DFT results

- RuPt₂Ni₂Al₅(110) slab (space group P4mm, tetragonal), film 4.2 angstroms in thickness: PBEsol+DMFT max. long-lived d moment (PM state) 0.166 μ_B, largest instantaneous d-shell magnetic moment 1.415 μ_B, quasiparticle mass enhancement 1.161